β-Ga2O3 (C2/m), Fe on Ga's site next to Mg on Ga's site, charge -1, spin 5/2, on the Ga site with 6 O at a mean 2.00 Å and the Ga site with 6 O at a mean 2.00 Å, about C1 symmetry, nucleus: Ga with 4 O at 1.81 to 1.87 Å, 3.26 Å from the atom with the most spin | PBEsol on HSE06 geometries | C$_Q$(⁶⁹Ga): -16.3 MHz | net unpaired spin inside the atomic Voronoi polyhedron: 0.014 electrons
gallium mononitride (GaN), pair made of B substituting for Ga and Fe substituting for Ga, charge 0, spin 5/2, about C1 symmetry, nucleus: Ga with 4 N at 1.95 to 1.96 Å, 3.22 Å from the atom with the most spin | r2SCAN on HSE06 geometries | C$_Q$(⁶⁹Ga): -2.12 MHz | net unpaired spin inside the atomic Voronoi polyhedron: 0.011 electrons